DFT results

r2SCAN ΔSCF on r2SCAN+rVV10 geometries run on bare NiSi(010), in the setting Pnma, whose b is the shortest axis, surface Ni atom (bonded to H and 4 Si, and to Al of the adsorbate; 0.2 Å above the adsorbate-free surface's top heavy atom) beside intact adsorbed AlH3(NMe3), coverage 0.89 per nm² (remark: its lab check passed, but had no case like this; the thin slab distorts; the surface is metastable, as it has a lower form; at best metastable, as a reacted form is lower) finished: core-level Ni 2p3/2 binding-energy shift (relative to the substrate's own line) = -0.29 eV, initial-state part of the Ni 2p3/2 shift (relative to the substrate's own line) = -0.30 eV, final-state (screening) part of the Ni 2p3/2 shift (relative to the substrate's own line) = 0.01 eV